Computed values

We ran WC on NbV4Fe5 (P4/mmm) and found that its net magnetization is 0.16 μB/atom.
We ran PBEsol on PdSr<sub>3</sub>Ba (I4mm) and found that its lowest Γ-point phonon frequency excluding acoustic modes (imaginary reported as negative) is 55.23 1/cm.
When VZnO<sub>3</sub> (Cmcm) is calculated with PBEsol+U+SOC, the max. atomic spin moment m<sub>s</sub> is 1.061 μB and the maximum absolute m<sub>orb</sub> over all atomic sites is 0.019 μB.
We ran HSE12 on a (110) slab of Al<sub>3</sub>ZnNi<sub>4</sub> (P4/mmm) (6.1 Å thick film) and found that its vacuum work function is 4.86 eV.
We ran LDA on neutral antisite indium on the gold sublattice in Sn<sub>4</sub>In<sub>2</sub>CuAu (P3m1) (32-atom simulation cell, with respect to the elemental phases) (remark: doubtful: it includes the strain energy of another functional's geometry) and found that its formation energy is 0.46 eV.
When Sc5GaTe4 (I4/m) is calculated with PBEsol, the ΔE<sub>f</sub> is -1.08 eV atom⁻¹.
We ran LDA on a (100) slab of ordered In<sub>0.6</sub>Ga<sub>0.4</sub>Te (I4/mmm) (8.6 Å thick film) (remark: doubtful) and found that its mean density of states in a window of roughly ±0.2 eV centred on E<sub>F</sub> is 0.369 states/eV per atom.
When a (010) slab of Ga<sub>2</sub>Ca<sub>3</sub>Ge<sub>4</sub> (C2/m) (8.2 Å thick film) is calculated with r²SCAN+SOC (remark: doubtful: the cells may differ in a second way, such as a distortion that only some of them made, so their differences needn't come from the stated change), the vacuum work function is 3.52 eV.
We ran PBEsol on CoLaSi<sub>3</sub> (I4mm) and found that its ΔE<sub>f</sub> is -0.76 eV atom⁻¹.
We ran optB86b-vdW on the (001) surface of InNbO4 (P2/c) (5.1 Å film) and found that its VBM depth below vacuum is 7.09 eV.
When a nitrogen substitutional on oxygen (site 2 of 3) in SnHf<sub>2</sub>Pb<sub>3</sub>O<sub>9</sub> (P3m1) (sublattice concentration 1/18) is calculated with HSE06 (remark: doubtful: it includes the strain energy of another functional's geometry), the substitutional energy is 5.44 eV.
When a neutral B interstitial in Au4In10Bi (P-1) (30-atom cell, from the pure elements) is calculated with PBEsol, the formation energy is 2.51 eV.
When a (110) slab of Y<sub>2</sub>MgF<sub>8</sub> (C2/m) (11.0 Å thick film) is calculated with r²SCAN+D3(BJ)+SOC (remark: doubtful: it includes the strain energy of another functional's geometry), the γ<sub>surf</sub> is 1.26 J/m2.
We ran HSE06 on Pb<sub>2</sub>ZnPt<sub>3</sub> (Cmcm) and found that its ΔE<sub>f</sub> is -0.39 eV atom⁻¹.
When Sn<sub>4</sub>Ag<sub>3</sub> (C2/m) is calculated with HSE06, the mean density of states in a window of roughly ±0.2 eV centred on E<sub>F</sub> is 0.334 states/eV per atom.
We ran r2SCAN on Cu<sub>6</sub>SrBaO<sub>8</sub> (Immm) and found that its average distance d<sub>avg</sub> from Sr to the 8 nearest atoms is 2.653 Å.